First-principles data

monoclinic HfO$_{2}$ (No. 14), (Si$_\text{Hf}$ + W$_\text{Hf}$) complex, charge +2, C1 symmetry, local vibrational mode: the 2nd highest of 2, mainly a stretch of O-Si
functional: r²SCAN
modal KE fraction (O neighbour, 1.66 Å from defect Si): 0.59
KE(defect Si)/KE(mode): 0.23
modal KE fraction (O neighbour, 1.71 Å from defect Si): 0.05

alpha-quartz O$_{2}$Si (No. 154), (C$_\text{O}$ + F$_\text{i}$) complex, charge -1, C1 symmetry, local vibrational mode: the only one, shared by the defect's F and C, in a phonon gap
functional: r²SCAN
KE(defect C)/KE(mode): 0.57
KE(defect F)/KE(mode): 0.23
higher of the kinetic energy distribution (KED) fractions for the 2 silicon atoms 1.74 Å from the defect's carbon: 0.05
kinetic energy fraction of the mode localized on the smaller contributor of the 2 Si neighbors at 1.74 Å from the defect C: 0.04
inclination to the c axis of the motion of the carbon atom in the defect: 66 °

Si, (C$_\text{i}$ + F$_\text{i}$) complex, charge -1, Cs symmetry, local vibrational mode: the highest of 3 found about its light atoms
functional: r²SCAN
remark: further local modes may be missing
KE(defect C)/KE(mode): 0.83
mode KE fraction on one Si (1.81 Å from defect C): 0.09
mode KE fraction on one Si (1.66 Å from defect F): 0.05
mode KE fraction on one Si (1.82 Å from defect C): 0.03
angle between ⟨111⟩ and the displacement of the defect C atom: 6 °

4H-CSi (No. 186), (C$_\text{Si}$ + N$_\text{C}$) complex, 4H polytype, charge +1, Cs symmetry, local vibrational mode: the 2nd highest of 3
functional: r²SCAN
remark: may lie within the host's longitudinal optical band
KE(defect C)/KE(mode): 0.50
modal kinetic energy fraction (one C at 1.54 Å from the defect C): 0.12
fractional contribution to the mode's kinetic energy from one C neighbor 1.53 Å from the defect C (top contributor of 2 such neighbors): 0.10
kinetic energy distribution (KED) fraction of the mode for C at 1.53 Å from the defect C (lower-share atom of 2): 0.08
inclination to the c axis of the motion of the carbon atom in the defect: 22 °

GaN, (Ge$_\text{Ga}$ + N$_\text{i}$) complex, charge 0, Cs symmetry, local vibrational mode: the 4th highest of 5, in a phonon gap
functional: r²SCAN
KE(defect N)/KE(mode): 0.32
fraction of the mode's kinetic energy on one N atom 1.43 Å from the defect N atom: 0.26
fraction of the mode's kinetic energy on a nearby Ge atom: 0.08
fraction of the mode's kinetic energy on a nearby Ga atom: 0.06
higher of the kinetic energy distribution (KED) fractions for the 2 gallium atoms 1.85 Å from the defect's nitrogen: 0.05
kinetic energy fraction of the mode localized on the smaller contributor of the 2 Ga neighbors at 1.85 Å from the defect N: 0.05

β-N$_{4}$Si$_{3}$ (No. 176), H$_\text{i}$, charge -1, Cs symmetry, local vibrational mode: the 2nd highest of 3
functional: r²SCAN
KE(defect H)/KE(mode): 0.96
inclination to the c axis of the motion of the hydrogen atom in the defect: 89 °